Simulation summary

With ωB97M-V/SMD//B3LYP-D4 with no outer waters, we obtain for aqueous [Cu(C3H2O4)(OH)(H2O)2]⁻ (square pyramidal, doublet, ligand bound by 2 carboxyl O; ligand, in any protonation state: malonate) a HOMO energy of -9.488 eV, a LUMO energy (may be a diffuse state) of 0.135 eV, a continuum solvation energy of -334.0 kJ/mol and a dipole moment (about the center of mass) of 8.73 D.